Simulation summary

Crystal; Space group; Theory; Result
LaAl2Si2; No. 164; r2SCAN meta-GGA; "shortest Al–Si bond length 2.52 Å; shortest La–Si bond length 3.11 Å"
K3Mg(CO3)(PO4); No. 59; r2SCAN meta-GGA; "shortest C–O bond length 1.28 Å; shortest P–O bond length 1.54 Å; shortest Mg–O bond length 1.99 Å; shortest K–O bond length 2.70 Å"
BaGe2Te4; I4/m; r²SCAN+rVV10; "shortest Ge–Te bond length 2.72 Å; shortest Ba–Te bond length 3.54 Å"
K3MgCl5; No. 140; r²SCAN+rVV10; "shortest Mg–Cl bond length 2.31 Å; shortest K–Cl bond length 3.05 Å"
MnPdPtGa; No. 119; r2SCAN meta-GGA; "shortest Mn–Pd bond length 2.68 Å; shortest Mn–Pt bond length 2.68 Å; shortest Pd–Ga bond length 2.68 Å"
Fr2Mg2Po3; No. 12; r²SCAN+rVV10; "shortest Mg–Po bond length 2.78 Å; shortest Fr–Po bond length 3.82 Å"
SrCaPd2Al4; No. 38; r2SCAN meta-GGA; "shortest Pd–Al bond length 2.54 Å; shortest Ca–Pd bond length 2.97 Å; shortest Sr–Pd bond length 2.98 Å"
Ta4GaP; No. 124; r2SCAN meta-GGA; "shortest Ta–P bond length 2.55 Å; nearest-neighbour Ga–Ga distance 2.56 Å"